DFT results

With DD-RSH-CAM, we obtain for Ir on Al's site in AlSb [F-43m] (remark: spin-orbit coupling matters here, and is left out; less sure for a partly filled d or f shell; a charge may not be stable) a transition level ε(2+/1+) measured from the VBM of 0.03 eV and a transition level ε(2+/1+) measured down from the CBM of 1.76 eV. With PBEsol on r²SCAN geometries, we obtain for an isolated Ga atom dissolved in low-density a-SiO₂ (mean over cells' lowest sites) (remark: not checked against measurements; the glass is a bond-switching model) a transition level ε(1+/0) measured from the VBM of 4.54 eV.